Formula, Space group, Functional, Result, measured
CaCo2O4, #88, r²SCANh, energy gap at the r²SCANh level 2.24 eV; difference between the direct and fundamental band gaps (r2SCANh) 0.10 eV, -
Ge3Te4, #166, the RPA on the volume (on r²SCAN's orbitals), V_RPA 26.83 A^3/atom, -
Mn2CoPb(103) slab, #44, r²SCAN, surface energy σ 0.78 J/m^2, -
Ti3SnO8, #65, r²SCAN+U+rVV10, formation energy from the elements -2.95 eV per atom, -
BaGe2, Pnma, HSE, calculated bandgap energy 0.93 eV, band gap = 1.0 eV (orthorhombic)
ZrMnSi, #62, r²SCAN, relative volume change on filling with nitrogen 6.9 %; average binding energy of interstitial N 0.80 eV; nitrogen uptake in atoms per formula unit 1; energy above competing phases after full N insertion 368 meV atom⁻¹, -
CoZn3, P63/mmc, r²SCAN, magnetisation μ_0M computed with the r²SCAN functional 0.00 T, -
Nd3Ni2Al5, #127, "ab initio molecular dynamics (r²SCAN+rVV10, at a learned potential's melting point)", AIMD crystal volume at the calculated melting temperature 20.85 A^3/atom, -
TeBr, C2/m, rev-vdW-DF2, net magnetization 0.00 μB per atom, -
CCl2F2, #43, derived from diffusion Monte Carlo on cohesion (with LDA's fixed nodes) and from the RPA on formation and cohesion (on r²SCAN's orbitals), cohesive energy missed by the RPA 0.25 eV per atom, -
Al4As3P, #215, r²SCAN+rVV10, net magnetization 0.00 μB per atom, -
cubic perovskite SrSiO3, -, r²SCAN, ρ_calc 5.55 g/cm³; formation energy with respect to competing phases 278 meV atom⁻¹; cohesive energy 5.99 eV per atom, SrSiO3 (hexagonal SrSiO3): density = 3.65 g/cm³ (single crystal)
NaZnAs, P4/nmm, r²SCAN, formation energy from the elements -0.54 eV per atom, -
Ni2ScSbO6, #146, r²SCAN, ρ_calc 5.84 g/cm³; formation energy with respect to competing phases -3 meV atom⁻¹; cohesive energy 5.30 eV per atom, -
epsilon-Ti2N(111) slab, #136, r²SCAN, work function Φ 4.17 eV, -
Ag2HgGeSe3S, Cm, r²SCAN+rVV10, formation energy from the elements -0.23 eV per atom, -